Computed values

* CHf$_4$N$_5$Nb$_2$ (#164): PW91 DOS near E$_F$ (about ±0.4 eV) 0.243 states/eV per atom
* Ge$_3$Pt$_7$Si$_5$Ti (#6), uniaxial [100] strain of +1.5%: GGA-PBE DOS near E$_F$ (about ±0.4 eV) 0.408 states/eV per atom
* EuSr (#65), +1.5% shear deformation between [010] and [001]: GGA-PBEsol DOS near E$_F$ (about ±0.4 eV) 2.193 states/eV per atom, max. atomic spin moment m$_s$ 7.114 Bohr magnetons, E$_{strain}$ 0.057 meV atom⁻¹, shear stress 0.030 GPa
* Ir$_3$RuSi$_8$ (#12): rSCAN DOS near E$_F$ (about ±0.4 eV) 0.400 states/eV per atom
* δ3-molybdenum mononitride: PBE+D3(BJ) DOS near E$_F$ (about ±0.4 eV) 0.405 states/eV per atom
* Cu3Se2Te (P3m1), +3% biaxial strain in the (0001) plane, other dimensions held: DFT-LDA DOS near E$_F$ (about ±0.4 eV) 0.360 states/eV per atom
* CrNbS$_4$, two-dimensional crystal: GGA-PBE DOS near E$_F$ (about ±0.4 eV) 0.372 states/eV per atom, max. atomic spin moment m$_s$ 2.285 Bohr magnetons
* ordered MoSe$_{0.75}$Te$_{1.25}$ (#6), at a pressure of 4 GPa: r²SCAN+D3(BJ) (remark: doubtful: the average over energy may be far from the value at the Fermi level itself, and can even change the other way) DOS near E$_F$ (about ±0.4 eV) 0.294 states/eV per atom